Simulation summary

a free-standing (0001) film of 4 cation layers cut from hexagonal (P-3m1) La2O3, indexed on a 3.9 × 3.9 × 6.1 Å cell, 2×2 cell, with 1 H2O taken up on each face per 53 Å² cell / PBEsol on r2SCAN+rVV10 geometries (remark: not checked against measurements; it may have no barrier to the lower form; only metastable) / energy relative to the bulk hexagonal (P-3m1) phase and free H2O at 0 K: 223.2 meV per cation